Calculated properties

- MgZnO2 (P3m1), P3m1 order with 17% unlike pairs: rigid-ion Morse (force field) configurational energy relative to the ordered P3m1 structure containing 33% unlike pairs 0.169 meV atom⁻¹